Zr$_{3}$Hg$_{2}$H$_{5}$ (space group P4/nmm) by r2SCAN+rVV10 -> magnetic moment per atom 0.0 μB/atom
MgPt2 (space group Fd-3m) by DFT (LDA) -> magnetic moment per atom 0.0 μB/atom
ZnBeS$_{2}$ (space group I$\bar{4}$2d) by r2SCAN+rVV10 -> magnetic moment per atom 0.0 μB/atom
Be$_{9}$Te$_{6}$Se$_{2}$Br$_{2}$ (space group P222) by r2SCAN+rVV10 -> magnetic moment per atom 0.0 μB/atom
MgZnO$_{2}$ (space group R$\bar{3}$m) by r2SCAN+rVV10 -> magnetic moment per atom 0.0 μB/atom
PdRhTe$_{2}$ (space group P$\bar{3}$m1) by BEEF-vdW -> magnetic moment per atom 0.0 μB/atom
Zn2TiO4 (space group Imma) by DFT-r2SCAN -> magnetic moment per atom 0.0 μB/atom
Cu$_{2}$GaAlO$_{4}$ (space group C2/m) by DFT-HSE06 -> magnetic moment per atom 0.0 μB/atom
ReIr (space group Pmma) by DFT-r2SCAN -> magnetic moment per atom 0.0 μB/atom
Tm$_{2}$Pd$_{2}$Pb (space group P4/mbm) by DFT-r2SCAN (remark: 4f moments left out) -> magnetic moment per atom 0.0 μB/atom
L12 TiPt$_{3}$ (space group Pm$\bar{3}$m) by DFT-r2SCAN -> magnetic moment per atom 0.0 μB/atom
bcc Ta by DFT-r2SCAN -> magnetic moment per atom 0.0 μB/atom
Cs$_{2}$ZnS$_{2}$ (space group Ibam) by r2SCAN+rVV10 -> magnetic moment per atom 0.0 μB/atom
TlCu3O2 (space group R-3m) by r2SCAN+rVV10 -> magnetic moment per atom 0.0 μB/atom
La4Gd2O9 (space group C2/m) by DFT-r2SCAN -> magnetic moment per atom 0.0 μB/atom
VNi6Al (space group Fm-3m) by DFT-r2SCAN -> magnetic moment per atom 0.0 μB/atom
CsLiH$_{2}$ (space group P4/mmm) by DFT-r2SCAN -> magnetic moment per atom 0.0 μB/atom
CsBa$_{2}$Ag$_{6}$ (space group P6/mmm) by DFT-r2SCAN -> magnetic moment per atom 0.0 μB/atom
EuGd2O4Cl (space group I-4m2) by DFT-r2SCAN (remark: the magnetic order is undecided) -> magnetic moment per atom 0.0 μB/atom
α-LiIO$_{3}$ by r2SCAN+rVV10 -> magnetic moment per atom 0.0 μB/atom
Na$_{2}$CeO$_{3}$ (space group C2/m) by DFT-r2SCAN -> magnetic moment per atom 0.0 μB/atom
LuFe$_{2}$SiC (space group Cmcm) by DFT-r2SCAN -> magnetic moment per atom 0.0 μB/atom
Sr$_{2}$YPaO$_{6}$ (space group P2$_{1}$/c) by DFT-r2SCAN -> magnetic moment per atom 0.0 μB/atom
Pb$_{2}$PtBr$_{6}$ (space group P2$_{1}$/c) by r2SCAN+rVV10 -> magnetic moment per atom 0.0 μB/atom